tetragonal CaScAg2 (space group P4/mmm, tetragonal) by PBEsol -> volume 21.6 Å³ per atom
YTiRuO6 (space group Pmn21) by HSE06 -> calculated band gap 1.71 eV
h-YInO3 by an optimally tuned hybrid (PBE-based, with a spin-orbit correction) -> calculated excess of the least direct gap over the band gap, by the optimally tuned hybrid 0.28 eV
trigonal Mg6Zn2NiO9 (space group P-3m1, trigonal), temperature: 300, grain: 20 by Boltzmann equation in r2SCAN -> mean width of the phonons, as a share of their frequency, at 300 K by the Boltzmann equation in r2SCAN 1.76 %